Computed values

## CaCu<sub>2</sub>Al<sub>2</sub> (100) (space group I4/mmm), film 8.3 angstroms in thickness
MS-B86bl results
vacuum work function: 3.69 eV

## TiNb<sub>2</sub> (101) (space group I4/mmm), film 12.4 angstroms in thickness
DFT (LDA) results
vacuum work function: 3.84 eV

## Y<sub>4</sub>Rh<sub>2</sub>Au (10-11) (space group R-3m), film 8.2 angstroms in thickness
hybrid DFT (HSE06) results
vacuum work function: 2.69 eV

## Pt<sub>8</sub>Ag (10-10) (space group P-31m), film 8.3 angstroms in thickness
DFT-PBEsol results
vacuum work function: 5.40 eV

## PdCuGa (100) (space group I4mm), film 7.7 angstroms in thickness
WC results
vacuum work function: 4.34 eV

## Ga<sub>2</sub>S<sub>2</sub>Te (space group R-3m), atomically thin sheet, 2L
DFT (LDA) results
vacuum work function: 5.53 eV

## LaYPd<sub>2</sub>In<sub>4</sub> (010) (space group Amm2), film 9.1 angstroms in thickness
DFT (r2SCAN) results
vacuum work function: 3.88 eV

## PdCu3 (space group P63/mmc), (0001) surface, 8.4 Å film
hybrid DFT (HSE06) results
vacuum work function: 4.72 eV

## RuAl2 (space group I4/mmm), (001) surface, 16.8 Å film
DFT (LDA) results
vacuum work function: 3.18 eV

## Y<sub>6</sub>CSe<sub>3</sub>S<sub>2</sub> (010) (space group C2/m), film 17.4 angstroms in thickness
optB86b-vdW results
vacuum work function: 3.10 eV

## Hf2NbC3 (space group I4/mmm), (001) surface, 13.6 Å film
DFT (r2SCAN) results
vacuum work function: 3.47 eV

## PdZrWSe6, As substituting for Se (site 4 of 6) in a sheet, 1 in 18
hybrid DFT (HSE06) results
remark: doubtful
vacuum work function: 5.46 eV

## Rh<sub>3</sub>CuZn<sub>2</sub>, slab cut parallel to the (010) plane, around 13 Å thick, {110} surface in the parent cubic setting, substitutional Ag on the outermost Cu sites
DFT-PBEsol results
vacuum work function: 4.97 eV

## ScNiGa<sub>2</sub> (010) (space group Cmcm), film 18.9 angstroms in thickness
DFT-PBEsol results
vacuum work function: 3.47 eV

## Hf3Zr2CN4 (space group I4/mmm), (110) surface, 6.8 Å film
DFT-PBEsol results
vacuum work function: 2.53 eV

## TiRuCoAl (110) (space group F-43m), film 6.3 angstroms in thickness
DFT (r2SCAN) results
vacuum work function: 4.51 eV